Computed values

Compound & System & Functional & Remark & ¹H isotropic hyperfine coupling constant [MHz] & Principal value of A(¹H) with the smallest magnitude [MHz] & ¹H A-tensor principal value (middle by absolute value) [MHz] & Principal ¹H hyperfine coupling constant of greatest magnitude [MHz] \\
\hline
amorphous multicomponent oxide with In, Ga and Zn cations in a mole ratio of 1:4:1 & H atom (neighbours Ga at 1.60 Å (which has 3 O), Ga at 2.07 Å (3 O); nearest O at 2.62 and 2.81 Å) at an O vacancy holding one H (charge 0; as H on metal; the missing O was bonded to 2 Ga and 1 Zn; nearest metals Ga at 1.8 Å, Ga at 1.9 Å, Zn at 2.1 Å, Zn at 3.5 Å and In at 3.7 Å) & HSE06 on r²SCAN geometries & not checked against measurements; a learned potential made the glass; it may ionize in a larger cell; this form is never the stable one in HSE06 & -22.8 & 8.2 & -38.3 & -38.5 \\
low-density amorphous InGaZnO$_{4}$ (4.75 g/cm³) & H atom (neighbours Zn at 1.75 Å (which has 3 O), Zn at 1.76 Å (3 O), In at 2.33 Å (6 O); nearest O at 2.69 and 2.70 Å) at an O vacancy holding one H (charge 0; as H on metal; the missing O was bonded to 1 In and 3 Zn; nearest metals Zn at 1.8 Å, Zn at 1.9 Å, In at 2.1 Å, Zn at 2.3 Å and Zn at 3.4 Å) & HSE06 on r²SCAN geometries & not checked against measurements; a learned potential made the glass; this form is never the stable one in HSE06 & 8.6 & 7.7 & 8.0 & 10.3 \\
amorphous multicomponent oxide with In, Ga and Zn cations in a mole ratio of 1:3:6 & H atom (neighbours Zn at 1.63 Å (which has 2 O), Zn at 1.69 Å (3 O); nearest O at 2.59 and 2.66 Å) at an O vacancy holding one H (charge 0; as H on metal; the missing O was bonded to 1 Ga and 3 Zn; nearest metals Zn at 1.6 Å, Ga at 1.8 Å, Zn at 2.2 Å, Zn at 2.7 Å and Zn at 3.5 Å) & LAK on r²SCAN geometries & not checked against measurements; a learned potential made the glass; this form is never the stable one in HSE06 & 151 & 147 & 149 & 155 \\
amorphous In-Ga oxide (In:Ga = 1:2) & H atom (neighbours In at 1.79 Å (which has 4 O), In at 2.27 Å (5 O); nearest O at 2.29 and 2.72 Å) at an O vacancy holding one H (charge 0; as H on metal; the missing O was bonded to 4 In; nearest metals In at 2.0 Å, In at 2.3 Å, In at 2.4 Å, Ga at 3.4 Å and Ga at 3.6 Å) & r2SCAN & not checked against measurements; a learned potential made the glass; it may ionize in a larger cell; this form is never the stable one in HSE06 & 25.8 & 25.3 & 25.4 & 26.6 \\
a-GaZnO (Ga:Zn = 5:1) & H atom (neighbours Ga at 1.57 Å (which has 4 O); nearest O at 2.45 and 2.49 Å) at an O vacancy with one H 2.9 Å away (charge 0; as H on metal; the missing O was bonded to 3 Ga; the metals nearest to the vacant site are Ga at 1.7 Å, Ga at 1.8 Å, Ga at 2.2 Å, Ga at 3.4 Å and Ga at 3.4 Å) & HSE06 on r²SCAN geometries & not checked against measurements; a learned potential made the glass; this form is never the stable one in HSE06 & 11.8 & 10.6 & 10.7 & 14.0 \\
a-GaZnO (Ga:Zn = 2:1) & H atom (neighbours Ga at 1.86 Å (which has 4 O); nearest O at 2.43 and 2.44 Å; H at 0.922 Å) at an O vacancy holding two H (charge +1; as H2; the missing O was bonded to 2 Ga and 2 Zn; nearest metals Ga at 2.2 Å, Ga at 2.3 Å, Zn at 2.3 Å, Zn at 2.4 Å and Zn at 3.4 Å) & LAK on r²SCAN geometries & not checked against measurements; a learned potential made the glass; this form is never the stable one in HSE06 & 240 & 223 & 224 & 273 \\